Simulation summary

When e + Ge(NH₂) → Ge+ + NH₂- + e (ion-pair production, gas phase) is calculated with CCSD(T)//ωB97X-D3(BJ) (remark: not checked against measurements), the reaction threshold energy from thermochemistry at 0 K is 10.69 eV.
When the gas-phase dissociative electron attachment e⁻ + W(iPr)Cl5 → WCl5⁻ + iPr is calculated with ωB97M-V//ωB97X-D3(BJ) (remark: not checked against measurements; far from the other functionals), the reaction threshold energy from thermochemistry at 0 K is -2.89 eV.
We ran PBE0-D3(BJ)//ωB97X-D3(BJ) on the gas-phase dissociative electron attachment e⁻ + AlF3(SMe2) → AlF2(SMe2) + F⁻ (remark: not checked against measurements) and found that its reaction threshold energy from thermochemistry at 0 K is 3.54 eV.
When the gas-phase dissociative electron attachment e⁻ + SeEtCl → SeEt + Cl⁻ is calculated with CCSD(T)//ωB97X-D3(BJ) (remark: not checked against measurements), the reaction threshold energy from thermochemistry at 0 K is -0.88 eV.